When the reaction Mo(CO)6 → Mo(CO)5* + CO at a full inhibitor layer of acetic acid (bound by AcOH + NH2* → C2H3O2* + NH3; 4.3 per nm²) on amorphous Si3N4 with 4.3 NH2 and 4.3 NH per nm² (1.16 nm² cell) is calculated with r2SCAN+rVV10 (remark: not checked against measurements; its edge-sharing tetrahedra may be unusually reactive; one patch of a glass that a learned potential made; the slab has a lower form), the energy of the transition state with respect to the separated reactants is 1.31 eV, the barrier height measured from the adsorbed state is 1.93 eV, the ΔE‡ shift of the TS level by the inhibitor (inhibited − uninhibited, best site on each) is 0.77 eV, the reaction energy from the separated reactants to the adsorbed products is 0.68 eV and the overall energy change of reaction from isolated reactants to isolated products is 0.84 eV. When the reaction Mo(cht)(CO)3 → Mo(cht)(CO)2* + CO (Mo(cht)(CO)3 = tricarbonyl(cycloheptatriene)molybdenum) at a full inhibitor layer of (dimethylamino)trimethylsilane (bound by SiMe3(NMe2) + H* → SiC3H9* + C2H7N; 2.8 per nm²) on amorphous SiO2 with 4.1 OH/nm² (surface cell area 1.45 nm²) is calculated with rev-vdW-DF2//r2SCAN+rVV10 (remark: not checked against measurements; a spectator ligand has slipped on or left its metal; from a constrained structure, not a true saddle; one patch of a glass that a learned potential made; the slab has a lower form), the energy of the transition state with respect to the separated reactants is 2.76 eV, the barrier height measured from the adsorbed state is 3.29 eV and the ΔE‡ shift of the TS level by the inhibitor (inhibited − uninhibited, best site on each) is 1.93 eV. When the reaction [C2H5O]* + Ru(tmm)(CO)3 → [C2H5O]Ru(tmm)(CO)2* + CO (Ru(tmm)(CO)3 = tricarbonyl(trimethylenemethane)ruthenium) at a full inhibitor layer of ethanol (bound by EtOH + OH* → C2H5O* + H2O; 5.6 per nm²), less one molecule per cell, on Cu2O(100) slab with 5.6 bridge-bonded OH per nm² (native Cu oxide model) (surface cell area 1.43 nm²) is calculated with r2SCAN+rVV10 (remark: not checked against measurements; a higher saddle may lie on the way; a surface atom is drawn up, over an unknown barrier; an unconfirmed saddle), the energy of the transition state with respect to the separated reactants is 2.07 eV and the barrier height measured from the adsorbed state is 2.71 eV. When the reaction C6H11O* + H2 → C6H12O + H* at a full inhibitor layer of 3-hexyne (bound by hexyne + H* → C6H11*; 2.5 per nm²) on amorphous HfO2 with 6.7 OH/nm² (surface cell area 1.19 nm²) is calculated with ωB97M-V//r2SCAN+rVV10 (remark: r2SCAN+rVV10 missed its lab check on layers' densities and losses; a lower path may exist; one patch of a glass that a learned potential made; the reference surface relaxed to a lower form), the energy of the transition state with respect to the separated reactants is 1.72 eV. We ran rev-vdW-DF2//r2SCAN+rVV10 on the reaction Ru(tmm)(CO)3 → Ru(tmm)(CO)2* + CO* (Ru(tmm)(CO)3 = tricarbonyl(trimethylenemethane)ruthenium) at a full inhibitor layer of pentanenitrile (bound by BuCN → C5H8N* + ½ H2; 2.5 per nm²), less one molecule per cell, on bare Ru(0001) (1.57 nm² cell) (remark: not checked against measurements; a higher saddle may lie on the way; an unconfirmed saddle; the inhibitors move aside, over an unknown barrier) and found that its energy of the transition state with respect to the separated reactants is -2.60 eV, its barrier height measured from the adsorbed state is 0.22 eV and its ΔE‡ shift of the TS level by the inhibitor (inhibited − uninhibited, best site on each) is 0.74 eV. We ran rev-vdW-DF2 on r2SCAN+rVV10 geometries on the reaction Si-Si + HF → Si-F + H-Si of one molecule with one Si-Si bond in a-Si:H with 10 at.% H (H12Si108 model) (at one 2.49 Å bond selected for its low-energy transition state, attacked Si coordinated to 4 Si, leaving Si to 4 Si at 82°, 111° and 132° to that bond) (remark: barely checked against measurements; a learned potential made the glass; other bonds change too; some cells of the glass have a lower form; probably about 0.2 eV too low, to judge by coupled cluster on molecules; the highest of 2 saddles) and found that its energy of the activated complex relative to the free gas and the bare glass is 0.51 eV. When the reaction MoO2Cl2 → MoO2Cl* + Cl* at a full inhibitor layer of methoxytrimethylsilane (bound by SiMe3(OMe) → SiC4H11O* + ½ H2; 2.6 per nm²) on clean molybdenum (110) surface (surface cell area 1.54 nm²) is calculated with rev-vdW-DF2//r2SCAN+rVV10 (remark: not checked against measurements; an unconfirmed saddle), the energy of the transition state with respect to the separated reactants is -4.04 eV and the barrier height measured from the adsorbed state is 0.04 eV. We ran PBE0-D3(BJ) on r2SCAN+rVV10 geometries on the reaction As-Se + H2O → As-OH + H-Se of one molecule with one As-Se bond in As2Se3 in the amorphous state (single typical site: bond length 2.43 Å, As under attack with 3 Se neighbors, departing Se with 2 As neighbors and a bond angle of 98°) (remark: barely checked against measurements; a learned potential made the glass; probably about 0.2 eV too low, to judge by coupled cluster on molecules) and found that its energy of the activated complex relative to the free gas and the bare glass is 1.35 eV and its activation barrier ΔE‡ referenced to the molecule's most stable precursor state at the bond is 1.60 eV. When the reaction O-H* + MoF6 → O-MoF5* + HF at a full inhibitor layer of bis(dimethylamino)dimethylsilane (bound by SiMe2(NMe2)2 + H* → SiC4H12N* + C2H7N; 1.8 per nm²), less one molecule per cell, on amorphous Al2O3 with 7.2 OH/nm² (surface cell area 1.11 nm²) is calculated with r2SCAN+rVV10 (remark: not checked against measurements; one patch of a glass that a learned potential made; the slab has a lower form), the energy of the transition state with respect to the separated reactants is -0.75 eV, the barrier height measured from the adsorbed state is 0.52 eV, the ΔE‡ shift of the TS level by the inhibitor (inhibited − uninhibited, best site on each) is 0.50 eV, the reaction energy from the separated reactants to the adsorbed products is -1.86 eV and the overall energy change of reaction from isolated reactants to isolated products is -1.23 eV. When the reaction Ru(EtCp)(dmpd) → Ru(EtCp)* + dmpd* (Ru(EtCp)(dmpd) = (2,4-dimethylpentadienyl)(ethylcyclopentadienyl)ruthenium) at a full inhibitor layer of butylphosphonic acid (bound by BuPO3H2 → PC4H10O3* + ½ H2; 5.6 per nm²), less one molecule per cell, on bare (100) face of TiN (surface cell area 1.78 nm²) is calculated with r2SCAN+rVV10 (remark: not checked against measurements; a surface atom is drawn up, over an unknown barrier; from a constrained structure, not a true saddle; its electronic state is in doubt), the energy of the transition state with respect to the separated reactants is 7.29 eV, the barrier height measured from the adsorbed state is 7.93 eV and the ΔE‡ shift of the TS level by the inhibitor (inhibited − uninhibited, best site on each) is 7.20 eV. We ran optB88-vdW//r2SCAN+rVV10 on the reaction [C5H7O2]* + Hf(NEtMe)4 → NEtMe* + [C5H7O2]Hf(NEtMe)3* (Hf(NEtMe)4 = tetrakis(ethylmethylamido)hafnium) at a full inhibitor layer of acetylacetone (enol) (bound by Hacac → C5H7O2* + ½ H2; 2.7 per nm²) on clean tungsten (110) surface (surface cell area 1.48 nm²) (remark: not checked against measurements; from a constrained structure, not a true saddle) and found that its energy of the transition state with respect to the separated reactants is 4.04 eV and its barrier height measured from the adsorbed state is 5.13 eV. We ran r2SCAN+rVV10 on the ligand transfer O* + SF4 → O-SF3* + F*, which hands F to a top Co atom (originally bonded to 5 O) on CoO (100) surface, no adsorbates (1.42 nm² supercell) (remark: not checked against measurements; a higher saddle may lie on the way) and found that its ETS − E_separated reactants is -0.89 eV and its activation barrier in the reverse direction is 0.33 eV. We ran optB88-vdW//r2SCAN+rVV10 on the reaction O-[C3H9Si]* + MoO2Cl2 → O-MoOCl2(O[C3H9Si])* at a full inhibitor layer of (dimethylamino)trimethylsilane (bound by SiMe3(NMe2) + H* → SiC3H9* + C2H7N; 2.5 per nm²) on amorphous Si2N2O with surface coverages of 1.7 nm⁻² for NH2, 3.4 nm⁻² for OH and 3.4 nm⁻² for NH (surface cell area 1.18 nm²) (remark: not checked against measurements; its edge-sharing tetrahedra may be unusually reactive; one patch of a glass that a learned potential made; the slab has a lower form) and found that its energy of the transition state with respect to the separated reactants is 1.26 eV, its barrier height measured from the adsorbed state is 1.80 eV and its reaction energy from the separated reactants to the adsorbed products is -0.26 eV. When the reaction [C2H5O]* + MoO2Cl2 → Cl* + [C2H5O]MoO2Cl at a full inhibitor layer of ethanol (bound by EtOH → C2H5O* + H*; 5.1 per nm²) on clean TiSi2(001) with the C54 structure (surface cell area 1.57 nm²) is calculated with optB88-vdW//r2SCAN+rVV10 (remark: not checked against measurements; from a constrained structure, not a true saddle; the slab has a lower form; the top may be a constrained point on the way into the layer), the energy of the transition state with respect to the separated reactants is -0.10 eV and the barrier height measured from the adsorbed state is 0.58 eV. We ran HSE06-D3(BJ)//r2SCAN+rVV10 on the reaction O-H* + Hf(NMe2)4 → O-Hf(NMe2)3* + HNMe2 (Hf(NMe2)4 = tetrakis(dimethylamido)hafnium) at a full inhibitor layer of trimethoxy(propyl)silane (bound by Si(nPr)(OMe)3 + H* → SiC5H13O2* + CH4O; 2.3 per nm²), less one molecule per cell, on hydroxylated m-ZrO2(-111) surface (4.5 bridging OH/nm²) (surface cell area 1.33 nm²) (remark: not checked against measurements) and found that its energy of the transition state with respect to the separated reactants is -2.19 eV, its barrier height measured from the adsorbed state is 0.25 eV, its ΔE‡ shift of the TS level by the inhibitor (inhibited − uninhibited, best site on each) is 0.51 eV, its reaction energy from the separated reactants to the adsorbed products is -3.00 eV and its overall energy change of reaction from isolated reactants to isolated products is -3.17 eV. When the reaction [C2H3O2]* + Hf(NMe2)4 → NMe2* + [C2H3O2]Hf(NMe2)3* (Hf(NMe2)4 = tetrakis(dimethylamido)hafnium) at a full inhibitor layer of acetic acid (bound by AcOH + OH* → C2H3O2* + H2O; 4.1 per nm²) on amorphous MoO3 with 4.1 OH/nm² (model of the native oxide on Mo) (surface cell area 1.46 nm²) is calculated with r2SCAN+rVV10 (remark: not checked against measurements; a lower path may exist; a structure isn't fully relaxed; from a constrained structure, not a true saddle; one patch of a glass that a learned potential made; the reference layer relaxed to a lower form), the energy of the transition state with respect to the separated reactants is -1.29 eV.